{"formula": "ZnF2", "sg": "#11", "expt.": "ZnF2 (P42/mnm): band gap 7.0 eV; ZnF2 (tetragonal, P42/mnm): density 4.84 g/cm³", "xc": "hybrid DFT (HSE06)", "computed least direct gap [eV]": 6.37, "density [g/cm³]": 4.82}
{"formula": "La9C48O8", "sg": "P-3m1", "xc": "r2SCAN+rVV10", "elongation of the equilibrium shape": 1, "flatness of the equilibrium shape": 8.17, "share of the equilibrium shape on its main form of face [%]": 74, "mean surface energy of the equilibrium shape [J/m²]": 0.68, "sphericity of the equilibrium shape": 0.50}
{"formula": "BiTaO4", "sg": "P2/c", "xc": "DFT (r2SCAN)", "energy of formation [eV/atom]": -2.40}
{"formula": "La2GaIrO6", "sg": "#14", "xc": "DFT (r2SCAN)", "net moment [μB/atom]": 0.00}
{"formula": "SrMnO3", "sg": "#166", "xc": "r2SCAN+U", "shear modulus [GPa]": 56, "Young's modulus [GPa]": 146}
{"formula": "KNa3Li2Sb2", "sg": "#166", "case": "(01-15) surface", "xc": "r2SCAN+rVV10", "surface energy [J/m2]": 0.41}
{"formula": "Zr2BC", "sg": "R-3m", "xc": "DFT (r2SCAN)", "remark": "with most of the surface rearranged", "mean surface energy of the equilibrium shape [J/m²]": 1.80, "share of the equilibrium shape on its main form of face [%]": 41, "flatness of the equilibrium shape": 1.07, "elongation of the equilibrium shape": 1, "sphericity of the equilibrium shape": 0.94, "formation energy of a 5 nm particle [eV per atom]": -0.521}
{"formula": "HgZn3Te4", "sg": "#121", "xc": "the study of doping limits (r2SCAN, against HSE06's band edges)", "p-type doping limit above the valence-band top [eV]": -0.45, "n-type doping limit below the conduction-band bottom [eV]": 0.29}
{"formula": "Fe3Ru", "sg": "#225", "xc": "DFT (r2SCAN)", "net moment [μB/atom]": 2.32}
{"formula": "RbHf5N6", "sg": "#164", "xc": "DFT (r2SCAN)", "energy of formation [eV/atom]": -1.71}
{"formula": "CsScW2O8", "sg": "#164", "xc": "DFT (r2SCAN)", "net moment [μB/atom]": 0.00}
{"formula": "Ti6GaC5Sb", "sg": "#164", "xc": "DFT (r2SCAN)", "energy of formation [eV/atom]": -0.86}